Calculated properties

crystal & space group & system & method & remark & result \\
\hline
CdZn4Se5 & I-4m2 & neutral Se monovacancy (V_Se), Se-rich conditions & HSE06 & - & ΔEf 3.01 eV \\
Ag8Cu8Zn8Sn7ReSe32 & I-4 & - & r2SCAN+rVV10 & the magnetic order is undecided & net spin moment 0.02 μB per atom \\
Hf44PtB90 & Cmmm & - & PBEsol & - & net spin moment 0.00 μB per atom \\
Ba2Sn & Pnma & - & r2SCAN & another defect is cheaper & lowest E_f (antisite pair) 3.50 eV \\
Sc2TaB6 & P6/mmm & (20-21) surface & r2SCAN+rVV10 & - & E_surf 3.49 J/m^2 \\
LaPdO3 (121) surface & Pnma & - & r2SCAN & - & work function 5.47 eV \\
GdPt2Sn (0001) surface & P63/mmc & - & r2SCAN & - & E_surf 1.36 J/m^2 \\
Zr2Ir6B (111) surface & Fm-3m & sites: 2 & RPA, on RPBE's structures & - & E_ads^RPA(CO) -1.58 eV \\